formula	case	theory	remark	result
non-crystalline Al2O3 with F, in reconstructed form	one impact of a neutral 25 eV H atom, normal incidence, aimed 0.1 Å from the highest Al atom, on a line passing 0.84 Å from an F 1.3 Å above the top and 0.10 Å from an Al at the top, slab at 0 K, depths below the host's highest atom, negative above it	r2SCAN molecular dynamics	one trajectory, not a mean; a learned potential made the glass	increase in potential energy at t = 56 fs 1.81 eV
rearranged form of amorphous Si3N4 with NH2 and NH	one impact of a neutral 5 eV Cl atom, incident along the normal, on a line that passes 1.12 Å from N 4.2 Å below the top and 0.41 Å from Si 5.2 Å below the top, slab at 0 K, depths below the host's highest atom, negative above it	r2SCAN molecular dynamics	one trajectory, not a mean; a learned potential made the glass	increase in potential energy at t = 1.3 fs -0.55 eV; increase in potential energy at t = 13.3 fs -0.69 eV; increase in potential energy at t = 25.3 fs -0.63 eV; increase in potential energy at t = 37.3 fs -0.62 eV; increase in potential energy at t = 49.3 fs -0.71 eV; increase in potential energy at t = 61.3 fs -0.24 eV
fluorinated monoclinic HfO2(-111) at a coverage of 18.3 F nm⁻²	recoil ejection of HfF from the surface, kick 25° from the outward normal at a random open azimuth to the group HfF as a whole, which has 3 Hf-O and 4 Hf-F bonds to the surface and whose Hf lies 1.78 Å below the highest atom, 1.31 nm² cell at 0 K, one trajectory after a recoil of 13.0 eV	r2SCAN molecular dynamics	may be off, as the trajectory didn't conserve energy well	increase in potential energy at t = 18.22 fs 1.71 eV; increase in potential energy at t = 35.48 fs 3.21 eV; increase in potential energy at t = 53.48 fs 4.33 eV; increase in potential energy at t = 74.48 fs 5.80 eV; increase in potential energy at t = 101.36 fs 6.53 eV; increase in potential energy at t = 140.9 fs 6.85 eV
low-cristobalite SiO2(101) with F at 4.9 per nm² and 1.2 per nm² of added HF	recoil ejection of H2O from the surface, 0.2623 eV recoil of H2O as a whole along the outward surface normal, no covalent bonds to the surface, O 0.46 Å below the highest atom, 1.63 nm² cell, 0 K, single trajectory	r2SCAN molecular dynamics	may be off, as the trajectory didn't conserve energy well	increase in potential energy at t = 31.3 fs 0.03 eV; increase in potential energy at t = 62.8 fs 0.05 eV; increase in potential energy at t = 97.3 fs 0.05 eV; increase in potential energy at t = 133.3 fs 0.06 eV; increase in potential energy at t = 169.3 fs 0.06 eV
adsorbate-free Cu(100)	one impact of a neutral 25 eV Ar atom, impact along the surface normal, target point offset 0.1 Å from the highest Cu, initial lateral distances 0.10 Å to top Cu and 1.69 Å to subsurface Cu (1.8 Å deep), substrate temperature 0 K, depths referenced to the highest host atom, positive inward	r2SCAN molecular dynamics	one trajectory, not a mean	increase in potential energy at t = 45.6 fs 7.52 eV; increase in potential energy at t = 63.2 fs 9.76 eV; increase in potential energy at t = 79.6 fs 10.50 eV; increase in potential energy at t = 95.6 fs 11.84 eV; increase in potential energy at t = 136.8 fs 13.07 eV; increase in potential energy at t = 513.5 fs 5.77 eV
bare GaN(10-10)	one impact of a neutral 15 eV Ar atom, incident along the normal, aimed at a point 0.1 Å from the middle of the widest gap between the top atoms, on a line that passes 1.64 Å from N at the top and 1.73 Å from Ga 0.3 Å below the top, slab at 0 K, depths below the host's highest atom, negative above it	r2SCAN molecular dynamics	one trajectory, not a mean	increase in potential energy at t = 64.4 fs 9.24 eV; increase in potential energy at t = 84 fs 9.00 eV; increase in potential energy at t = 98.1 fs 7.88 eV; increase in potential energy at t = 112.1 fs 6.78 eV; increase in potential energy at t = 126.1 fs 5.77 eV; increase in potential energy at t = 168.2 fs 4.90 eV
(111)-oriented aluminum with 14.5 × 10¹⁴ oxygen atoms/cm² added to its bare surface	recoil ejection of O from the surface, outermost surface O, 3-fold coordinated to Al, one run after a 11.43 eV kick straight out along the normal, lateral cell area 0.83 nm², 0 K	r2SCAN molecular dynamics	-	increase in potential energy at t = 56.41 fs 9.19 eV
OH/Si(111) at full coverage, one OH per surface Si atom	recoil ejection of Si from the surface, outward kick perpendicular to the surface on the Si atom (4 Si-Si surface bonds, 2.92 Å below the top atom), 1.15 nm² supercell at 0 K, one trajectory after 13.62 eV recoil	r2SCAN molecular dynamics	-	increase in potential energy at t = 52.84 fs 8.74 eV; increase in potential energy at t = 64.84 fs 9.68 eV; increase in potential energy at t = 79.84 fs 10.58 eV; increase in potential energy at t = 97.84 fs 11.01 eV; increase in potential energy at t = 120.34 fs 11.08 eV